First-principles data

Mo replacing Ga in hexagonal gallium nitride (charge +2, spin 1/2, about Cs symmetry, nucleus: Ga with 4 N at 1.91 to 2.02 Å, 3.25 Å from the atom with the most spin, mean of 2 alike) was studied in DD-PBE0 on HSE06 geometries, where its C_Q(⁶⁹Ga) equals 27.1 MHz and its spin density integrated over the atom's Voronoi cell equals 0.010 electrons.

A F–F defect pair (F_O–Fᵢ) in baddeleyite (zirconium dioxide) (charge +1, spin 1/2, on the O site with 3 Zr at a mean 2.09 Å, about C1 symmetry, nucleus: F with 3 Zr at 2.23 to 2.25 Å, 1 F at 2.24 Å and 3 O at 2.44 to 2.54 Å, part of the defect, 3.53 Å from the atom with the most spin) was studied in r2SCAN on HSE06 geometries (remark: in a test radical the isotropic part was over 25% off the all-electron value), where its a_iso(¹⁹F) equals -1.99 MHz and its ¹⁹F axial hyperfine parameter (A∥ − a_iso)/2 equals 2.58 MHz.

Within r2SCAN ΔSCF on r2SCAN+rVV10 geometries, a C atom (in C4H13N2Si; bonded to 3 H and N; one of 4 alike) of the adsorbed product of the step SiH(NMe2)3 → SiH(NMe2)2* + NMe2* on clean m-HfO₂(1̄11) (coverage 0.76 per nm²) (remark: not checked against measurements; the product may have lower forms) is found to have a C 1s core-electron binding energy shift (ΔCEBE) from C attached to 3 H and one N in gaseous (Me2N)3SiH of 0.38 eV, a ΔBE_initial(C 1s) vs. C bonded to 3 H and N in SiH(NMe2)3(g) of 1.60 eV and a final-state component of the C 1s XPS shift relative to C with 3 H and N neighbors in gaseous tris(dimethylamino)silane of -1.22 eV.

An ordered monolayer of the phosphonic acid C12H27O3P (R-PO(OH)2 → RPO3H* + ½ H2, R = dodecyl) on bare Ta(110) surface was studied in rev-vdW-DF2 (remark: not checked against measurements; a small difference, which magnifies errors), where its ΔE_rxn per additional molecule for a coverage change from 3.72 to 4.35 nm⁻² (exothermic if negative) equals -3.5 eV and its ΔE_rxn per additional molecule for a coverage change from 4.35 to 5.21 nm⁻² (exothermic if negative) equals -3.7 eV.

Within r²SCAN, a C–H defect pair (C_As–Hᵢ) in cubic boron arsenide (F4̄3m) (charge 0) (remark: such values missed their lab check; one k-point can split like atoms by about 0.3 eV) is found to have an initial-state As 3d BE shift vs. the perfect crystal (avg. of 3 atoms, 3.2 Å from defect center) of 0.14 eV, an initial-state As 3d BE shift vs. the perfect crystal (avg. of 4 atoms, 3.3 Å from defect center) of -0.06 eV and an initial-state As 3d BE shift vs. the perfect crystal (avg. of 3 atoms, 3.6 Å from defect center) of -0.09 eV.

Within RPBE, an unsaturated bond on a Ga atom bonded to three N atoms, close to the interface of SiO₂ on the polar faces of GaN (0.7 Å into the GaN from interface 1, the Ga face, (0001), of GaN against SiO2, total charge 0, reaction: among the atoms of Ga-H + HCl, a step that breaks Ga-H and O-H and forms Ga-Cl and H-H) (remark: one path at one site in one model; a more direct path may be much lower; not checked against measurements) is found to have a barrier for the forward reaction of 0.42 eV and an activation energy for the reverse reaction, E_a,r of 0.50 eV.

Within ωB97M-V//ωB97X-D3(BJ), the gas-phase addition MoO2Cl2 + HF → MoO(OH)Cl2F is found to have a κ_Eck at 100 °C for the highest-lying TS of 1.8, a κ_Eck at 200 °C for the highest-lying TS of 1.4, a κ_Eck at 300 °C for the highest-lying TS of 1.3 and a κ_Eck at 400 °C for the highest-lying TS of 1.2.

low-density a-InGaZnO₄ (5.24 g/cm³) with interstitial H (168-atom sample no. 5) was studied in HSE06 (relaxed in HSE06) + transition-state theory with r2SCAN prefactors (remark: a learned potential made the glass; the activation energy is too high, to judge by measurements), where its log10 D (cm²/s) at 100 °C, E_F at the CBM, with trapping in charge state -1 equals -14.7, its log10 D (cm²/s) at 200 °C, E_F at the CBM, with trapping in charge state -1 equals -12.0, its log10 D (cm²/s) at 300 °C, E_F at the CBM, with trapping in charge state -1 equals -10.3 and its log10 D (cm²/s) at 400 °C, E_F at the CBM, with trapping in charge state -1 equals -9.1.

the reaction H2* + I* → HI* + H* on Al-terminated θ-CuAl2(001) precovered with 6.8 I per nm² (1.46 nm² cell) was studied in r2SCAN+rVV10//rev-vdW-DF2 (remark: not checked against measurements; the surface itself rearranges), where its ΔE_r (each adsorbed species calculated separately) equals -0.03 eV.

A Si atom (in H2ISi; bonded to 2 H and I, and to N of the surface) of reacted SiH2I2 (split into H2ISi (on N and Si) and I (on Si)) on adsorbate-free β-Si₃N₄(0001) (coverage 0.67 per nm²) was studied in PBEsol ΔSCF on r2SCAN+rVV10 geometries (remark: its lab check passed, but had no case like this; the surface is metastable, as it has a lower form; other products may be lower), where its BE(Si 2p3/2) relative to E_vac of the surface prior to adsorption (single-line experimental calibration) equals 107.18 eV and its Si 2p3/2 chemical shift referenced to the substrate's own Si 2p3/2 line equals 0.45 eV.

Within r²SCAN, a H–H defect pair (Hᵢ–Hᵢ) in hexagonal lanthana (charge 0, C2h symmetry, local vibrational mode: the 2nd highest of 4, mainly a rattling of the whole H2 molecule) is found to have a harmonic isotopic wavenumber shift for H → D substitution at both H sites of the defect of -217.3 cm⁻¹ and a harmonic frequency ratio r = ω(H,H)/ω(D,D) for the doubly deuterated defect of 1.368.

gaseous SnO2 (name: tin dioxide) was studied in binary-encounter-Bethe (BEB) theory on G0W0 levels//ωB97X-D3(BJ) (remark: not checked against measurements), where its total electron ionization cross section at 12 eV equals 0.145 Å², its total electron ionization cross section at 15 eV equals 1.11 Å², its total electron ionization cross section at 20 eV equals 2.76 Å², its total electron ionization cross section at 30 eV equals 4.87 Å², its total electron ionization cross section at 50 eV equals 6.69 Å² and its total electron ionization cross section at 70 eV equals 7.15 Å².

The band of the free O-H stretch of hydrogen-bonded OH2 bonded to Mg (one mode per cell) at the reacting site before the step Mg-O-H* + HfCl4 → Mg-O-HfCl3* + HCl (earlier: MgCp2 binds at O-H and loses Cp as CpH, then H2O replaces the grafted group's Cp with OH, releasing CpH) on hydroxylated (101) face of α-cristobalite SiO₂ with 4.9 OH nm⁻² present as single silanols (1.6 nm² cell) was studied in r2SCAN+rVV10 (remark: such values missed their lab check in r2SCAN+rVV10; other bonds also changed, which the equation doesn't show), where its harmonic frequency ω equals 3831 cm⁻¹ and its harmonic frequency with H replaced by D equals 2791 cm⁻¹.

Within PBEsol ΔSCF on r2SCAN+rVV10 geometries, a C atom (in C9H24HfN3; bonded to 3 H and N; one of 3 alike) of the adsorbed product of the step Si-H* + Hf(NEtMe)4 → Si-Hf(NEtMe)3* + HNEtMe on dimerized Si(100) (2×1) with a monolayer of H, one on each dimer atom (coverage 0.85 per nm²) (remark: not checked against measurements; the product may have lower forms) is found to have a C 1s binding-energy shift relative to gas-phase Hf(NEtMe)4 (C bonded to 3 H and N), averaged over 4 atoms of this kind of -0.47 eV.

A surface Mg atom (bonded to 5 O, and to B of the adsorbate; level with the adsorbate-free surface's top heavy atom; one of 2 alike) beside reacted B2H6 (rearranged) on clean MgO(100) surface (coverage 0.71 per nm²) was studied in r2SCAN ΔSCF on r2SCAN+rVV10 geometries (remark: its lab check passed, but had no case like this; its calibration, in a metal, may not carry over; other products may be lower), where its BE(Mg 2p3/2) relative to E_vac of the surface prior to adsorption (single-line experimental calibration) equals 53.91 eV.

Y/P co-doped tetragonal HfO₂ (P42/nmc) with 6.25% Y and 6.25% P on the cation sites (stress-free, one quasi-random Hf28Y2P2O64 cell) was studied in GGA-PBEsol (remark: not checked against measurements; the tetragonal cell is distorted, and is tetragonal only on average), where its ε_∞ (mean) equals 4.95.

Within RPBE on rescaled rev-vdW-DF2 geometries, F diffusion into the Si-terminated C54-TiSi₂(111) surface (axes a < b < c, 1.5 F atoms/nm², from its most stable site up to 2.15 Å deep to that 2.15 to 4.3 Å deep) (remark: not checked against measurements; the clean surface is partly reconstructed; a lower route may have been missed; not the effective barrier, as the route passes a lower minimum that would trap the atom) is found to have an energy of the saddle point relative to the starting site, without zero-point energy of 0.59 eV.

Within GGA-PBEsol, a random distribution of Nb on the Al sublattice of NiAl (nickel monoaluminide) (Pm3̄m) (2.8 per 100 lattice sites, or 6% of the Al sites, begun with parallel moments) is found to have a shortest Nb–Nb distance of 2.86 Å, a closest Nb···Al contact of 2.85 Å, a closest Nb···Ni contact of 2.50 Å, a shortest Al–Al distance of 2.79 Å, a closest Al···Ni contact of 2.42 Å and a shortest Ni–Ni distance of 2.77 Å.

Within rev-vdW-DF2 on r2SCAN+rVV10 geometries, the reaction Al-O + H2 → Al-H + H-O of one molecule with one Al-O bond in glassy Zr₂Al₂O₇ (at one 1.81 Å bond picked for a low transition state, with the attacked Al bonded to 5 O, and the leaving O to 1 Al and 2 Zr at angles of 101° and 125° to the bond) (remark: the same calculation in r2SCAN+rVV10 missed its lab check on reaction energies; a learned potential made the glass; other bonds change too; the search is unsure in glasses with a metal; the attacked bond doesn't fully break) is found to have an overall reaction energy from the free gas molecule and guest-free glass to the product (negative if downhill) of 1.07 eV.

An O atom (bonded to 3 In and 1 Ga; 3.96 Å from the defect) at an O vacancy holding two H (charge 0; as two H on metals; the missing O was bonded to 2 In and 1 Ga; nearest metals Ga at 1.9 Å, In at 2.0 Å, In at 2.1 Å, In at 3.4 Å and In at 3.8 Å) in amorphous In-Ga mixed oxide with a molar In-to-Ga ratio of 2:1 was studied in r²SCAN (remark: such values missed their lab check; a learned potential made the glass; the structure isn't a minimum in HSE06; includes a lasting rearrangement of the glass; the sign means little, as η is near 1), where its C_Q(¹⁷O) equals -2.46 MHz and its electric-field-gradient (EFG) asymmetry η equals 0.93.

Br trapped at a vacancy of Ti in TiAl3 (I4/mmm) was studied in r2SCAN+rVV10 on rescaled r2SCAN geometries (remark: not checked against measurements), where its log10 of the vacancy concentration per host atom required to trap 50% of the Br at 100 °C equals -49.2, its log10 of the vacancy concentration per host atom required to trap 50% of the Br at 400 °C equals -27.4 and its log10 of the vacancy concentration per host atom required to trap 50% of the Br at 800 °C equals -17.2.

Within B3LYP-D4/C-PCM, Mo–N bond cleavage in MoO₂(OH)-NHMoO₂OH (a cluster model of an oxidized molybdenum nitride surface) by HF in aqueous solution (3 further explicit waters, etchant at 1 mol/L, a path on which the metal first binds the new group) (remark: this method missed its lab check; the metal has fewer neighbors than in many solids, so may react far more easily than its film; the metal may hold too few waters; ωB97M-V's barriers on metals are below measured ones; forms with a further bridge, which can be much lower, were left out) is found to have an increase in Gibbs energy at 25 °C across the pair of points setting the barrier in ωB97M-V of 16.3 kJ mol⁻¹.

Within transition-state theory on r2SCAN+rVV10 with RPBE's prefactor, a single palladium adatom at an A-type step, with its square microfacet, on Ni(111) (remark: this method missed its lab check on barriers; the prefactor is assumed, and may be tenfold off) is found to have a rate constant k(25 °C) per path for descent of the step by the exchange mechanism of 310000 s⁻¹, a rate constant k(100 °C) per path for descent of the step by the exchange mechanism of 6.8e+06 s⁻¹, a rate constant k(250 °C) per path for descent of the step by the exchange mechanism of 2.3e+08 s⁻¹ and a rate constant k(400 °C) per path for descent of the step by the exchange mechanism of 1.6e+09 s⁻¹.

polar orthorhombic (Pca21) ZrO₂ with Sc on 6.25% of the cation sites and Mo on 3.12% of the cation sites (stress-free, one quasi-random Zr29Sc2MoO64 cell, uniform polarization reversal with the polar and spacer layers swapping roles) was studied in GGA-PBEsol (remark: not checked against measurements), where its end-point energy difference of the switching path (final minus initial) at fixed dopant arrangement equals 1.9 meV per formula unit and its P_s = ΔP/2 along the c axis equals 53.7 μC/cm².